Simulation summary

Formula	Case	Functional	Remark	Result
Si (silicon)	Te_Si-S_Si associate, charge 0, atom: S with 3 Si at 2.31 Å, part of the defect	r2SCAN ΔSCF	such values missed their lab check, which had only other elements; one k-point can split like atoms by about 0.3 eV; less sure, as charge may have moved towards the hole	S 2p core-level binding energy shift relative to substitutional S on the Si site in charge state 0 -0.75 eV; final-state component of the S 2p CLS (vs. S_Si with q = 0) 0.15 eV
gaseous SiHF2Cl	name: chlorodifluorosilane	binary-encounter-Bethe (BEB) theory on Hartree-Fock orbitals with an ωB97M-V threshold	not checked against measurements	total electron-impact ionization cross section Q_ion(200 eV) 6.06 Å²; total electron-impact ionization cross section Q_ion(500 eV) 3.76 Å²; total electron-impact ionization cross section Q_ion(1000 eV) 2.34 Å²
N-doped monoclinic Hf0.5Zr0.5O2 (P21/c) with N on 9.38% of anion sites and charge-compensating vacancies on 4.69% of O sites	stress-free, one quasi-random Hf16Zr16O55N6 cell	LDA	not checked against measurements	short lattice constant of the pseudocubic cell 5.112 Å; middle pseudocubic lattice parameter 5.128 Å; longest pseudocubic lattice parameter 5.246 Å
α-cristobalite SiO2 (101) with silanol number α_OH = 4.9 nm⁻² (single silanols)	adsorbed product of the step O-Si(SiCl3)Cl2* + NH3 → O-Si(SiCl3)Cl(NH2)* + HCl (earlier: Si2Cl6 binds at O-H and loses Cl as HCl; SiCl3 = trichlorosilyl), coverage 0.61 per nm²	r2SCAN on r2SCAN+rVV10 geometries	the product may have lower forms	vacuum-level shift upon adsorption (vs. the adsorbate-free surface) -0.24 eV